First-principles data

Ga3AlP4 [P-43m], Be on Al's site, an ordered alloy; r2SCAN; Bader charge of the Be atom in charge state -1 1.61 e